Calculated properties

Compound  Symmetry  Case  Theory  Result  experiment
AlHf$_6$N$_4$  R-3m  -  DFT (PBEsol)  ΔE$_f$ -1.45 eV per atom  -
LuHfTaO$_3$  P-6  -  r2SCAN meta-GGA  G 123 GPa; modulus of elasticity 311 GPa  -
BiSbS$_3$  Pnma  -  r²SCAN+rVV10  mass density 5.71 g/cm^3; E$_{compound}$ − E$_{competing}$ phases 1 meV atom⁻¹; cohesive energy E$_c$ 3.28 eV per atom  -
strontium hafnium oxide  P4mm  -  HSE06 with spin-orbit coupling  HSE06+SOC band gap 5.32 eV; VBM spin splitting (HSE06) 0.000 meV; VBM Rashba splitting coefficient calculated with HSE06 0.00 eV Å; energy of the split-off conduction band above the conduction band edge with the HSE06 hybrid functional 0.235 eV; HSE06 spin splitting at the conduction band minimum 6 meV; HSE06 Rashba coefficient α$_R$ at the CBM 0.21 eV Å  SrHfO3 (cubic perovskite, Pm-3m): band gap = 6.1 eV
Nb$_2$Pb$_2$Te  P4/nmm  -  r²SCAN+rVV10  compression modulus 51 GPa  -
ilmenite-type TiSnO$_3$ (0001) surface  -  -  r2SCAN meta-GGA  IP 5.11 eV  -
Ba$_2$ScSbO$_6$  Fm-3m  temperature: 300  HSE06 hybrid DFT  BTE-predicted c-direction phonon thermal conductivity κ$_{ph}$ at 300 K in HSE06 8.31 W/mK  -
Cu$_2$Ta$_4$O$_{11}$  C2/c  temperature: 300  HSE06 hybrid DFT  average lattice thermal conductivity without isotope scattering at 300 K from the Boltzmann transport equation using HSE06 2.60 W/mK; HSE06-BTE ratio of four-phonon to total scattering for heat-conducting modes at T = 300 K 14.6 %; cutoff MFP giving half of the total lattice thermal conductivity at 300 K by the BTE with the HSE06 hybrid functional 7.7 nm  -
LiAgCu$_2$O$_4$  C2/m  -  r²SCAN+U  ΔE$_f$ -0.85 eV per atom  -
Si$_2$As  R-3  -  HSE06+D3  calculated E$_g$ 0.16 eV  -
SiAs$_3$  R-3m  wavelength: 850, thickness: 600, diameter: 5, bias: 1.2, gap: HSE06, bands: hse06  AMSET (on HSE06's bands)  electron mobility (μ$_e$) in the PD 1411.2 cm²/(V s); μ$_p$ in the photodiode 87.9 cm²/(V s)  -
Na$_2$BaO  P4/nmm  -  r2SCAN meta-GGA  ΔE$_f$ -1.32 eV per atom  -